Simulation summary

PBEsol predicts that Hf at the vanadium position (Hf_V) in B2 RuV (Pm-3m) (on 1 of 16 sublattice sites) has a density of states within about 0.4 eV of the Fermi level of 1.537 states/eV per atom.

mTASK gives Sc₆O₅(010) surface (C2/m) (14.1 Å slab) a work function of 2.24 eV.

PBEsol predicts that the (11-20) surface of ScAgTe2 (P-3m1) (10.4 Å film) has an ionization potential of 5.06 eV.

PBEsol predicts that Cd at the Pd position (Cd_Pd) in PdV₂ (Fd-3m) (on 1 of 8 sublattice sites) has a density of states within about 0.4 eV of the Fermi level of 0.941 states/eV per atom.

PBEsol gives a neutral vacant Sc site (VSc) in YScO₃ (yttrium orthoscandate) (R-3) (40-atom supercell) a net spin moment of the cell of 3 μB and a largest spin moment on one atom of 0.482 μB.

r2SCAN+SOC gives a neutral vacant S site (VS) (site 2 of 2) in SnSTe (C2) (24-atom cell, chemical potentials of the pure elements) (remark: doubtful: it includes the strain energy of another functional's geometry) a formation energy of 1.13 eV.

r2SCAN+SOC gives SnIr₂Sr₂(100) surface (C2/c) (9.9 Å slab) a density of states within about 0.2 eV of the Fermi level of 0.804 states/eV per atom.

r2SCAN+D3(BJ) gives a sheet of Ni5AsTe2 (I4/mmm) (3 layers) a density of states within about 0.2 eV of the Fermi level of 0.687 states/eV per atom.

r2SCAN gives a neutral vacant Pt site (VPt) (next to 1 As, 7 Cu and 4 Pt) in Cu₅Pt₆As (Immm) (36-atom cell, chemical potentials of the pure elements) a formation energy of 1.36 eV.

r2SCAN predicts that HfTiNi8 (P4/m) has a transverse speed of sound in a polycrystal of 2.557 km/s and an elastic Debye temperature of 376.4 K.

PBEsol predicts that Cl at the I position (ClI) in RbH₂SeI (Pmma) (dopant: Cl, 12.5%) has a calculated widest gap near the Fermi level of 3.497 eV and a calculated gap between filled and empty levels of 3.497 eV.

r2SCAN+SOC gives Ba3In2Sn3 (Cmcm) a density of states within about 0.4 eV of the Fermi level of 0.349 states/eV per atom.

HISS predicts that a (001) film of Bi₂Ni₃Te₂ (slab thickness of about 12 Å, indexed in the ordered cell, Bi atoms nearest the surface replaced with P) has a calculated band gap of 0.00 eV.

AK13 predicts that HgZnCd₃SeTe₄ (Pm) has an electron effective mass of 0.14 m_e.

HSE12 predicts that AlGaInAsSb₂ (P1) has an onset of strong absorption (10 per μm) of 2.289 eV, a reflectance at 589 nm of 35.86 %, a refractive index at 589 nm of 3.964, an extinction coefficient at 589 nm of 0.281, a refractive index at 193 nm of 1.203 and an extinction coefficient at 193 nm of 2.649.

r2SCAN+D3(BJ) predicts that a sheet of RuLi₂Br₆ (P-31m) (number of layers: 1) has a magnetic moment of 0.22 μB/atom.

r2SCAN+SOC gives L12 Ir₃Ti(311) surface (3.5 Å slab) (remark: doubtful: it includes the strain energy of another functional's geometry) a surface energy of 3.15 J/m2.

r2SCAN gives NbMg₂N₃ (C2/c) a volume of 12.2 Å³/atom.

LDA gives Ni₆Sc₂B(111) surface (Fm-3m) (8.6 Å slab) a work function of 4.56 eV.

r2SCAN+SOC gives W at the vanadium position (W_V) (site 1 of 2) in Mo₅V₃ (P4/mmm) (on 1 of 12 sublattice sites) (remark: doubtful: it includes the strain energy of another functional's geometry) a substitution energy of 0.26 eV.

PBEsol predicts that Sn₄AuIr (P4/mmm) has a density of states within about 0.2 eV of the Fermi level of 0.378 states/eV per atom.

r2SCAN+D3(BJ) gives a sheet of LaH₂Cl an electron affinity of 3.84 eV.

r2SCAN+D3(BJ)-ATM predicts that a neutral vacant C site (VC) in ordered Cs₀.₅Rb₀.₅C (Pnma) (32-atom supercell) has a calculated widest gap near the Fermi level of 0.924 eV and a calculated gap between filled and empty levels of 0.924 eV.

PBEsol gives In₃SbTe₂ (indium antimony telluride) (P-3m1) a density of states within about 0.2 eV of the Fermi level of 0.299 states/eV per atom.

r2SCAN predicts that In₄Al₅GaAs₈Bi₂ (C2) has a volume of 26.7 Å³/atom.

HSE06 predicts that Cu₂V₆Ti₃Ta (R3m) has a formation energy of 0.05 eV/atom.

HSE06 predicts that a (110) film of InNiPdY (around 9 angstroms thick, outermost indium swapped out for thallium) has a density of states within about 0.2 eV of the Fermi level of 0.438 states/eV per atom.

r2SCAN gives La2Ni2Sn (P4/mbm) a volume of 22.5 Å³/atom.

r2SCAN gives Cu₂Ca₄S₃O₃ (C2) a density of 3.513 g/cm³, a mean distance to the nearest neighbour of 2.155 Å, a lattice constant a of 5.556 Å, a lattice constant b of 13.46 Å, a lattice constant c of 5.519 Å and a β of the conventional cell of 98.83 °.

rMS-RPBEl predicts that Mo₅Al₂ (R-3m) has a density of states within about 0.4 eV of the Fermi level of 0.793 states/eV per atom.

r2SCAN+SOC predicts that Ag3Pd3InSb (Imm2) (remark: doubtful: it includes the strain energy of another functional's geometry) has an energy of mixing from Ag6InSb and Pd6InSb in the I4/mmm structure of -64.40 meV/atom.

r2SCAN predicts that AlTi₃Zr₂ (P-62c) has a lattice constant a of 5.308 Å and a lattice constant c of 9.366 Å.